Calculated properties

Calculations on orthorhombic CSe$_2$ in #62 with r2SCAN0 yield a calculated band gap E$_g$ of 4.08 eV.
Calculations on trigonal B$_2$S$_3$ in #152 with DFT (PBEsol) yield a heat of formation of -0.30 eV/atom. In experiments on B2S3 (phase not stated), the formation enthalpy is -238 kJ/mol (298 K).
Calculations on tetragonal Tl$_2$NbSCl$_5$ in #107 with DFT (PBEsol) yield an atomic volume of 25.8 Å^3/atom.
With DFT (PBEsol), we obtain for Zn3PbHg2S6 in P1 (on the lattice of Zn3CdHg2S6) a calculated band gap E$_g$ of 0.86 eV.